{"formula": "AgPtY2", "sg": "P4/mmm, #123", "case": "neutral Ag-on-Pt antisite (Ag_{Pt}), 32-atom host supercell", "xc": "PBEsol", "DOS within ~0.4 eV of E_F [states/eV per atom]": 0.702}
{"formula": "ordered HgS0.6Se0.4", "sg": "C2, #5", "case": "(100) face, slab thickness = 4.7 Å", "xc": "r2SCAN", "calculated direct band gap [eV]": 2.534}